* LiCl [P63/mmc], (10-10) surface, 12.3 Å film: HSE06 mean nearest-neighbor separation 2.499 Å, film thickness (nucleus to nucleus) 11.16 Å, closest atom–atom distance 2.445 Å